First-principles data

| formula | case | theory | remark | stable charge across the gap of amorphous InGaZn4O7 [e] |
|---|---|---|---|---|
| interstitial-type Li defect near the boundary of non-crystalline HfO2 on non-crystalline InGaZn4O7 | 1.6 Å into the amorphous InGaZn4O7 from interface 2, bonded to 4 O + 1 Zn at charge +1 | HISS | one site in one model; shallow levels aren't counted; includes a wider rearrangement of the stack | 1 |